When Eu3V2O8 (C2) is calculated with r2SCAN, the magnetization is 1.38 T. When Zr2SiP3 (P-4m2) is calculated with r2SCAN, the enthalpy of formation is -0.99 eV/atom.